Simulation summary

* non-crystalline In–Ga–Zn oxide with [In]:[Ga]:[Zn] = 3:1:2, hydroxyl's O at interstitial H (charge +1): r2SCAN with half a core hole (remark: such values missed their lab check; a learned potential made the glass; some sites include a lasting rearrangement of the glass) site-averaged oxygen K-edge X-ray absorption centroid shift (16 sites, each referenced to the same atom without the defect) 1.41 eV, O K-edge XANES centroid shift vs. the same atom without the defect (min of 16 sites) 1.08 eV, O K-edge XANES centroid shift vs. the same atom without the defect (max of 16 sites) 1.73 eV, 1σ dispersion of the change in X-ray absorption centroid position at the oxygen K edge over 16 sites 0.20 eV, average shift in the center of gravity of the O K-edge absorption relative to the same atom without the defect (6 sites with 2 In and 1 Zn nearest neighbors) 1.39 eV, shift of the centroid of the O K-edge absorption (relative to the same atom without the defect, mean over the 3 sites where it's bonded to 3 In) 1.52 eV
* non-crystalline In–Ga–Zn oxide with [In]:[Ga]:[Zn] = 2:1:2, O atom (of those within 4 Å) whose 1s level changes most at an O vacancy (charge +2): r2SCAN with half a core hole (remark: such values missed their lab check; a learned potential made the glass; some sites include a lasting rearrangement of the glass) site-averaged oxygen K-edge X-ray absorption centroid shift (16 sites, each referenced to the same atom without the defect) -0.10 eV, O K-edge XANES centroid shift vs. the same atom without the defect (min of 16 sites) -0.76 eV, O K-edge XANES centroid shift vs. the same atom without the defect (max of 16 sites) 0.23 eV, 1σ dispersion of the change in X-ray absorption centroid position at the oxygen K edge over 16 sites 0.27 eV
* amorphous indium zinc oxide with an atomic In:Zn ratio of 1:1, hydroxyl's O at interstitial H (charge +1): r2SCAN with a full core hole (remark: such values missed their lab check; a learned potential made the glass; some sites aren't minima in HSE06; most sites include a lasting rearrangement of the glass) site-averaged oxygen K-edge X-ray absorption centroid shift (15 sites, each referenced to the same atom without the defect) 1.04 eV, O K-edge XANES centroid shift vs. the same atom without the defect (min of 15 sites) 0.72 eV, O K-edge XANES centroid shift vs. the same atom without the defect (max of 15 sites) 1.65 eV, 1σ dispersion of the change in X-ray absorption centroid position at the oxygen K edge over 15 sites 0.26 eV, average shift in the center of gravity of the O K-edge absorption relative to the same atom without the defect (5 sites with 2 In and 1 Zn nearest neighbors) 1.07 eV, shift of the centroid of the O K-edge absorption (relative to the same atom without the defect, mean over the 4 sites where it's bonded to 3 In) 1.12 eV